2H-molybdenum disulfide in P63/mmc, V_S-H_i associate, 2H, expt. lattice, q = -1, defect point group C_3v; DFT (PBEsol); mean distance from H to 3 Mo neighbours (for the defect's H): 2.040 Å